Simulation summary

Crystal, Case, Functional, Remark, ΔE_rxn (species adsorbed separately) [eV]
protonation of adsorbed acac by HCOOH* to form Hacac* and HCOO* on Ru(0001), "Hacac: acetylacetone (enol), acac: acetylacetonate", optB88-vdW//rev-vdW-DF2, not checked against measurements, -0.51